Computed values

ωB97M-V//ωB97X-D3(BJ) predicts that the gas-phase ion-pair formation e⁻ + TeH(SiMe3) → TeH⁻ + SiMe3⁺ + e⁻ (remark: not checked against measurements) has a thermochemical threshold energy at 0 K of 7.02 eV.